(010) ZnSiO₃ surface (Pnc2), 14.4-Å-thick slab
functional: HISS
computed E_g: 5.80 eV

ZrCu2Sn (P63/mmc)
functional: HISS
density of states within about 0.4 eV of the Fermi energy: 0.171 states/eV per atom

K₂TlPO₄ (I-42m)
functional: HSE06+BSE
binding energy of the lowest zero-momentum exciton: 1.052 eV
energy of the first bright exciton: 3.780 eV
refractive index at 589 nm including excitonic effects: 1.978

Sr2P2O7 (C2/m), (110) surface, 11.4 Å film
functional: vdW-DF-C09
electron affinity (EA): 0.57 eV

Mn4FePtNi4, (110) film, about 9 Å thick (on the ordered crystal's own axes)
functional: r2SCAN meta-GGA
density of states within about 0.2 eV of the Fermi energy: 0.358 states/eV per atom
spin polarisation in the vicinity of the Fermi level: -19.47 %
maximum atom-resolved spin moment: 4.194 Bohr magnetons

K₂AlF₆ (potassium aluminum fluoride), thin film exposing the (10-10) face, approximately 10 Å thick, indexed in the ordered unit cell, with Na on the outermost K sites
functional: DFT-LDA
density of states within about 0.2 eV of the Fermi energy: 1.229 states/eV per atom

Ca3PbAg4Bi4 (Cm)
functional: HSE06 hybrid DFT
density of states within about 0.4 eV of the Fermi energy: 0.065 states/eV per atom

(10-10) intermetallic Li₄BaBi₂ surface (R-3m), 5.6-Å-thick slab
functional: r2SCAN+D3(BJ)
remark: doubtful: the cells may differ in a second way, such as a distortion that only some of them made, so their differences needn't come from the stated change
E_vac − E_VBM: 3.12 eV

AgTeCl2F4 (I4/mmm)
functional: r2SCAN meta-GGA
remark: doubtful
average distance from F to the nearest atom: 1.990 Å

BaCoSi (P4/nmm), (100) surface, 9.7 Å film
functional: r2SCAN+rVV10
total magnetic moment per atom: 0.09 μB/atom

SrNiGe₂ (strontium nickel germanide) (R-3m)
functional: r2SCAN+rVV10
density of states within about 0.2 eV of the Fermi energy: 0.308 states/eV per atom
average electron speed at the Fermi level: 6.994 10⁵ m/s

Ca₃Nb₃Ir₆Al₂Zn (F222)
functional: MACE-MPA-0 (machine-learned potential)
polycrystalline transverse sound velocity: 1.859 km s⁻¹
Debye characteristic temperature from elastic data: 231.6 K

(100) intermetallic HfPdNi surface (I4mm), 8.2-Å-thick slab
functional: v2-sregTM
work function Φ: 4.09 eV

V2WB6 (P6/mmm)
functional: DFT (PBEsol)
density of states within about 0.4 eV of the Fermi energy: 0.441 states/eV per atom

MnCo₂Ge (manganese cobalt germanide) (Fm-3m), silver-on-germanium substitution, on 1 of 8 sublattice sites
functional: r2SCAN meta-GGA
density of states within about 0.4 eV of the Fermi energy: 0.487 states/eV per atom
spin polarisation in the vicinity of the Fermi level: 18.15 %
total spin magnetic moment of the cell: 41.76 Bohr magnetons
maximum atom-resolved spin moment: 3.324 Bohr magnetons

In₄Ga₂As₅Sb (P1), neutral missing gallium atom (site 2 of 2), 24-atom supercell, referenced to the pure elements
functional: DFT (PBEsol)
remark: doubtful
E_f: 2.05 eV

α-SrSiO3 (C2/c)
functional: DD-RSH-CAM
computed widest DOS gap near the Fermi level E_F: 8.988 eV
computed occupied-unoccupied gap: 8.988 eV

SnPtSSe₃ (Cm), free-standing 2D crystal, 2 layers thick
functional: TASK
remark: doubtful
electron affinity (EA): 4.81 eV

NaAuI₃ (sodium gold iodide) (C2/m)
functional: PET-MAD-S 1.6+D3(BJ) (machine-learned potential)
polycrystalline shear modulus in the Voigt-Reuss-Hill approximation: 3.90 GPa
E_VRH: 10.81 GPa
Poisson's ratio from the Hill-averaged bulk and shear moduli: 0.385
longitudinal acoustic velocity (polycrystalline average): 1.897 km s⁻¹
polycrystalline transverse sound velocity: 0.822 km s⁻¹
Debye characteristic temperature from elastic data: 84.88 K

TaNb₂Ge₂ (tantalum niobium germanide) (P4/mbm)
functional: r2SCAN meta-GGA
formation enthalpy: -0.46 eV/atom

stishovite (SiO₂), arsenic-on-silicon substitution, on 1 of 8 sublattice sites
functional: DFT-LDA
substitution energy E_sub: 6.96 eV

ordered WS₀.₅Te₁.₅ (P-3m1)
functional: rVV10
computed occupied-unoccupied gap: 0.000 eV

K₄AuCuAs₂ (potassium gold copper arsenide) (C2/m), neutral missing copper atom, 32-atom supercell, referenced to the pure elements
functional: r2SCAN meta-GGA
E_f: 0.96 eV

Mo₂PtC (molybdenum platinum carbide) (P-3m1)
functional: PET-OMAD-S (machine-learned potential)
polycrystalline shear modulus in the Voigt-Reuss-Hill approximation: 120.9 GPa
E_VRH: 315.3 GPa
elastic modulus C11: 377.3 GPa
elastic modulus C12: 187.9 GPa
elastic modulus C13: 198.3 GPa
elastic modulus C33: 525.6 GPa